{"formula": "1L InSe on a Tl(0001) electrode", "xc": "r2SCAN+rVV10", "work per unit area to rigidly separate the interface [J/m²]": 0.399, "out-of-plane spacing between the 2D layer and the electrode [angstrom]": 3.143, "work function Φ of the contact [eV]": 3.609, "vacuum-level shift ΔE_vac upon sheet adsorption [eV]": 0.576}
{"formula": "1L TiS3 on an Au(110) electrode", "xc": "r2SCAN+rVV10", "work per unit area to rigidly separate the interface [J/m²]": 0.773, "out-of-plane spacing between the 2D layer and the electrode [angstrom]": 2.618, "work function Φ of the contact [eV]": 5.064, "vacuum-level shift ΔE_vac upon sheet adsorption [eV]": -0.125}
{"formula": "1L HfSe2 on a ZrSiSe electrode", "xc": "r2SCAN+rVV10", "work per unit area to rigidly separate the interface [J/m²]": 0.262, "out-of-plane spacing between the 2D layer and the electrode [angstrom]": 3.362, "work function Φ of the contact [eV]": 4.968, "vacuum-level shift ΔE_vac upon sheet adsorption [eV]": 0.107}
{"formula": "1L BiOI on an IrO2(110) electrode", "xc": "r2SCAN+rVV10", "remark": "the sheet didn't stay whole", "work per unit area to rigidly separate the interface [J/m²]": 0.709, "out-of-plane spacing between the 2D layer and the electrode [angstrom]": 2.052, "work function Φ of the contact [eV]": 6.001, "vacuum-level shift ΔE_vac upon sheet adsorption [eV]": -1.216}